DFT results

Crystal	Symmetry	System	Functional	λe-ph
HoRuSi2	#11	-	linear response in r²SCAN	0.45
Ti2ZnN MAX phase	-	-	linear response in r²SCAN	0.46
SmZn2	#74	-	linear response in r²SCAN	0.70
PdGe2	Pnnm	-	linear response in PBEsol	0.439
Sc3SiSe2	Immm	spin-orbit: if heavy	linear response in r²SCAN	0.22
Pr12Ni6Zn	Im-3	-	linear response in r²SCAN	0.658
Sc5O6	#12	-	linear response in r²SCAN	0.595
Zr6PdZn	#200	-	linear response in PBEsol	0.94
Mg2ScO3	#71	-	linear response in PBEsol	0.25
Pr2Pt4Al3	#64	-	linear response in r²SCAN	0.58
Hf2InC MAX phase	P63/mmc	-	linear response in r²SCAN	0.17
CuAl5	#63	spin-orbit: if heavy	linear response in r²SCAN	0.35
W3NiB3	#63	-	linear response in r²SCAN	0.33
Sc2TiN3	#71	spin-orbit: if heavy	linear response in r²SCAN	0.40
La2Ag5Cd5	#47	-	linear response in r²SCAN	0.49
Y2NiP2	#194	-	linear response in r²SCAN	0.23
NbPt6Ga	#225	-	linear response in r²SCAN	0.23
Ti5In2C3	#166	-	linear response in r²SCAN	0.148
Sc2RuIn	Fm-3m	spin-orbit: if heavy	linear response in r²SCAN	0.34
Ba3Nb2S7	#139	-	linear response in PBEsol	0.30
Nb2GeC MAX phase	P63/mmc	-	linear response in r²SCAN	0.39
In4Se3S2	#12	-	linear response in r²SCAN	0.51
In2Ga	#140	-	linear response in PBEsol	1.04
ScZr3N4	#166	spin-orbit: if heavy	linear response in r²SCAN	0.71